Simulation summary

formula & case & theory & remark & result \\
\hline
(101)-oriented alpha-cristobalite SiO$_{2}$ with 4.9 Q3 Si-OH surface sites per nm² & band of the antisymmetric Si-O stretch of O bonded to two Si (one mode per cell) at the reacting site after the step O-SiMe3* + SiH2Cl2 → O-SiH2Cl* + SiMe3Cl (earlier: SiMe3(NMe2) binds at O-H and loses NMe2 as HNMe2), 1.6 nm² surface cell & r2SCAN+rVV10 & the product may have lower forms & mean bond length ⟨r⟩ of the stretching bonds 1.613 Å; Cartesian spring constant between the bonded atoms along the internuclear axis 27.6 eV/Å² \\
gaseous Ru(CO)4(PMe3) & name: tetracarbonyl(trimethylphosphine)ruthenium & binary-encounter-Bethe (BEB) theory on G0W0 levels//ωB97X-D3(BJ) & not checked against measurements & electron-impact ionization rate constant (Maxwellian EEDF, T$_{e}$ = 2 eV) 1.2e-15 m³/s; electron-impact ionization rate constant (Maxwellian EEDF, T$_{e}$ = 3 eV) 7.6e-15 m³/s; electron-impact ionization rate constant (Maxwellian EEDF, T$_{e}$ = 5 eV) 4.3e-14 m³/s; electron-impact ionization rate constant (Maxwellian EEDF, T$_{e}$ = 10 eV) 2.1e-13 m³/s \\